DFT results

Within TPSS, ZrCrN2 [P4/mmm] (remark: doubtful: it includes the strain energy of another functional's geometry) is found to have a formation energy from the elements of -1.1 eV atom⁻¹.
Within DFT (PBEsol), MoWCSi [P3m1, no. 156] is found to have a formation energy from the elements of -0.1 eV atom⁻¹.
Within DFT (PBEsol), Mg3SSe2 [I-4m2, no. 119] is found to have a formation energy from the elements of -1.3 eV atom⁻¹.
Pt3As [I4/mmm, no. 139] was studied in DFT (PBE), where its volume per atom equals 16 Å^3/atom.
Within PBE+D3(BJ), HfSSe [P63mc] is found to have a density of states N(E) averaged over approximately EF ± 0.4 eV of 0.186 states/eV per atom.
SnInAu3Ag3 [P-6m2, no. 187] (periodic 1/1 multilayer) was studied in DFT (PBEsol), where its volume per atom equals 18 Å^3/atom.
Within DFT-LDA, a free-standing 2D crystal of MoSe2 is found to have a formation energy from the elements of -0.7 eV atom⁻¹.
A free-standing 2D crystal of ZrS2 (2L, θ = 180°, S atop S) was studied in PBE+D3(BJ), where its interlayer binding energy Eb of the two sheets equals 0.269 J/m².